compound	symmetry	case	theory	WF [eV]
CaNiSi2	Cmcm	(010) slab, Ca termination above Si	r2SCAN	2.0
Sr3MnN4	P1	(001) slab, a half layer of Sr termination above SrN	r2SCAN	2.3